First-principles data

- orthorhombic Au2Cs2I3Cl3 (space group Fmm2, #42): PET-OMAD-S+D3(BJ) (machine-learned potential) (remark: without LO-TO splitting) maximum zone-center phonon frequency (no LO-TO splitting) 333 cm⁻¹